{"formula": "monoclinic HfO2(001)/amorphous SiO2 stack", "case": "Hf atom (bonded to 6 O at 2.06 to 2.23 Å; 1.9 Å from the defect's centre; 1.5 Å into the monoclinic HfO2 from the interface) at an O vacancy (charge +1; spin moment 1 μB; 0.7 Å into the monoclinic HfO2 from the interface) in a stack", "xc": "PBEsol ΔSCF on HSE06 geometries", "remark": "atoms' shifts narrowly missed their lab check; one small model of the interface; the mean of any spin-split line; the frozen core made Hf's shifts 21% too large in test molecules", "defect-induced shift in the Hf 4f binding energy of the same atom [eV]": 0.45}